Simulation summary

Q: What does rev-vdW-DF2 give for (CH3)2NNH2 on the (0001) face of ruthenium precovered by N,N′-dimethylacetamidinate at 3.1 per nm² (1.59 nm² cell, Me-amd: N,N'-dimethylacetamidinate)?
A: The net charge of the adsorbed species by Bader analysis is 0.02 e, the Δφ on adsorption is -0.25 eV and the harmonic ν_max of the adsorbate is 3305 cm^-1.